* InGa2NAs2 (Cm): r²SCAN mean distance from the N site to its 4 nearest neighbours 2.103 Å
* Cd2Sn2NAs3 (C2): PBEsol mean distance from the N site to its 4 nearest neighbours 2.186 Å
* Ga3AlAsN3 (Pm): r²SCAN mean distance from the N site to its 4 nearest neighbours 2.015 Å
* GaAl3PN3 (Pm): r²SCAN mean distance from the N site to its 4 nearest neighbours 1.950 Å
* InAl3N2As2 (Cm): r²SCAN mean distance from the N site to its 4 nearest neighbours 2.109 Å
* ZnNS3 (C2/m): r²SCAN+D3(BJ) mean distance from the N site to its 4 nearest neighbours 1.927 Å
* In2AlNAs2 (Cm): r²SCAN mean distance from the N site to its 4 nearest neighbours 2.155 Å
* Ga5NSb4 (Cm): r²SCAN mean distance from the N site to its 4 nearest neighbours 2.114 Å
* ordered In0.25Ga0.75N (Pm): HSE06 mean distance from the N site to its 4 nearest neighbours 2.003 Å